Computed values

Calculations on H2Se adsorbed on α-quartz SiO2(0001) with 9.7 geminal silanols per nm² (coverage 0.70 per nm², intact) with RPBE-D3//r²SCAN+rVV10 (remark: the same calculation in r2SCAN+rVV10 missed its lab check) yield a ΔE_ads (negative means binding) of -0.23 eV.
With RPA+rSE@PBEsol//r²SCAN+rVV10, we obtain for MeNH2 adsorbed on fluorinated α-Al2O3(0001), with 15.3 bridging F per nm² (adsorbed as the whole molecule, 0.73 per square nanometre) (remark: not checked against measurements) a ΔE_ads (negative means binding) of -0.25 eV.
Calculations on SiHMe3 adsorbed on fluorinated monoclinic HfO2(001), with 7.6 bridging F per nm² (coverage 0.95 per nm², intact) with ωB97M-V//r²SCAN+rVV10 (remark: not checked against measurements; one of several forms of this termination; the surface is metastable, as it has a lower form) yield a ΔE_ads (negative means binding) of -0.88 eV.
Calculations on atomic F adsorbed on Si(111), with one F on each top Si atom (coverage 0.87 per nm²) with RPBE-D3//r²SCAN+rVV10 (remark: not checked against measurements; an idealized termination; a bond of the surface opens) yield a ΔE_ads (negative means binding) of -3.26 eV and an adsorption energy using one-half the total energy of free F2 as the zero of -2.28 eV.